The reaction Al(HCOO)2* + F* → Al vacancy + AlF(HCOO)2(g) at a top Al atom (originally bonded to 5 F) on amorphous AlF3 (1.39 nm² cell) was studied in r²SCAN+rVV10 (remark: not checked against measurements; a state may be metastable; one site of one small amorphous model), where its E_des(etch product) equals 4.22 eV.
Within ωB97M-V//r²SCAN+rVV10, the reaction Co(CO)2* + 2 Cl* → Co vacancy + CoCl2(CO)2(g) at a top Co atom (originally bonded to 5 Cl) on CoCl2(10-14) (1.49 nm² cell) (remark: not checked against measurements; another spin state is close in energy) is found to have an E_des(etch product) of 1.56 eV.